Computed values

crystal & case & theory & remark & result \\
\hline
the reaction CH3CH2OH* → CH3CHOH* + H* on Ir(111) precovered with 1.9 (EtCp) per nm² & 1.61 nm² cell & RPBE//rev-vdW-DF2 & not checked against measurements & reaction energy for separately adsorbed reactants and products -0.10 eV \\
α-cristobalite SiO2(101) with 4.9 single silanols per nm² & band of the torsion of OH bonded to Si (the lower in wavenumber of 2 such; one mode per cell) at the reacting site after the step O-H* + SiMe3(NEt2) → O-SiMe2(NEt2)* + CH4, 1.6 nm² cell & DFT (PBEsol) & not checked against measurements; the product may have lower forms; less sure, as it couples to atoms that were held & infrared band strength per cell for out-of-plane polarisation 9.4 km/mol \\
rutile GeO$_{2}$ & Al$_{i}$ defect, charge +3, no free-carrier scattering, 1e20 defects/cm³ & r2SCAN + T-matrix and Boltzmann transport & this method missed its lab check on dopants that give free carriers; the defect's scattering is probably a little low & κ$_{L}$ (⊥ c, 300 K) 24.3 W/(m K); lattice thermal conductivity along the c axis at room temperature 45.1 W/(m K) \\
amorphous Si$_{3}$N$_{4}$ surface with F and NH densities of 4.3 and 4.3 nm⁻², respectively & Cl atom (bonded to Al; accepting an H bond from N) of intact adsorbed AlMe2Cl, coverage 0.86 per nm² & r2SCAN+rVV10 & one small patch, and a learned potential made the glass; the surface is metastable, as it has a lower form & Cl–Al bond length 2.18 Å; H-to-acceptor distance in the hydrogen bond received from nitrogen 2.20 Å; height above the topmost non-hydrogen atom of the adsorbate-free surface 0.8 Å \\